{"formula": "gaseous Mg(tBu)Cl⁻", "case": "doublet, anion of: (tert-butyl)chloromagnesium", "xc": "ωB97X-D3(BJ)", "net Hirshfeld charge on the Mg atom [e]": 0.05, "total Hirshfeld charge of the C(CH₃)₃ moiety [e]": -0.55, "net Hirshfeld charge on the Cl atom [e]": -0.50, "Mg Hirshfeld spin population": 0.81, "Hirshfeld spin population on the tert-butyl ligand": 0.15, "Cl Hirshfeld spin population": 0.04}
{"formula": "gaseous Mg(NEt2)(OH)⁺", "case": "doublet, cation of: (diethylamido)(hydroxo)magnesium", "xc": "ωB97X-D3(BJ)", "net Hirshfeld charge on the Mg atom [e]": 0.78, "Hirshfeld charge of the diethylamido group [e]": 0.56, "Hirshfeld charge of the hydroxo ligand [e]": -0.35, "Mg Hirshfeld spin population": 0.03, "integrated Hirshfeld spin density on the diethylamido ligand": 0.96, "integrated spin density on the OH ligand (Hirshfeld partitioning)": 0.00}
{"formula": "gaseous Mg(OH)(OMe)⁺", "case": "doublet, cation of: hydroxo(methoxo)magnesium", "xc": "ωB97X-D3(BJ)", "net Hirshfeld charge on the Mg atom [e]": 0.99, "Hirshfeld charge of the hydroxo ligand [e]": -0.33, "methoxy group Hirshfeld charge q(OMe) [e]": 0.34, "Mg Hirshfeld spin population": 0.02, "integrated spin density on the OH ligand (Hirshfeld partitioning)": 0.00, "Hirshfeld spin density on the methoxy group": 0.98}
{"formula": "gaseous MgHEt⁻", "case": "doublet, anion of: ethylhydridomagnesium", "xc": "ωB97X-D3(BJ)", "remark": "the ion is at best metastable", "net Hirshfeld charge on the Mg atom [e]": -0.15, "net Hirshfeld charge on the single-atom hydrogen ligand of the central magnesium [e]": -0.32, "Hirshfeld charge on the ethyl group [e]": -0.53, "Mg Hirshfeld spin population": 0.83, "unpaired spin population on the terminal H of the central Mg from Hirshfeld analysis": 0.05, "Hirshfeld spin on the Et ligand": 0.12}
{"formula": "gaseous Mg(thd)", "case": "name: (2,2,6,6-tetramethyl-3,5-heptanedionato)magnesium", "xc": "ωB97X-D3(BJ)", "net Hirshfeld charge on the Mg atom [e]": 0.30, "Hirshfeld charge on the 2,2,6,6-tetramethyl-3,5-heptanedionato ligand [e]": -0.30, "Mg Hirshfeld spin population": 0.94, "Hirshfeld spin population on the 2,2,6,6-tetramethyl-3,5-heptanedionato ligand": 0.06}
{"formula": "gaseous Mg(iPr-amd)2", "case": "name: bis(N,N'-diisopropylacetamidinato)magnesium", "xc": "ωB97X-D3(BJ)", "net Hirshfeld charge on the Mg atom [e]": 0.51, "Hirshfeld charge on each N,N'-diisopropylacetamidinato ligand [e]": -0.26}
{"formula": "gaseous Mg(OEt)2⁻", "case": "doublet, anion of: diethoxomagnesium", "xc": "ωB97X-D3(BJ)", "net Hirshfeld charge on the Mg atom [e]": 0.11, "Hirshfeld charge on each ethoxo ligand [e]": -0.55, "Mg Hirshfeld spin population": 0.88, "lowest Hirshfeld spin population on one ethoxo ligand": 0.04, "highest Hirshfeld spin population on one ethoxo ligand": 0.08}
{"formula": "gaseous Mg(OAc)⁻", "case": "singlet, anion of: (acetato)magnesium", "xc": "ωB97X-D3(BJ)", "net Hirshfeld charge on the Mg atom [e]": -0.40, "Hirshfeld charge on the acetato ligand [e]": -0.60}
{"formula": "gaseous Mg(NHMe)2⁺", "case": "doublet, cation of: bis(methylamido)magnesium", "xc": "ωB97X-D3(BJ)", "net Hirshfeld charge on the Mg atom [e]": 0.87, "least positive Hirshfeld charge on one methylamido ligand [e]": -0.25, "most positive Hirshfeld charge on one methylamido ligand [e]": 0.38, "Mg Hirshfeld spin population": 0.03, "lowest Hirshfeld spin population on one methylamido ligand": 0.02, "highest Hirshfeld spin population on one methylamido ligand": 0.96}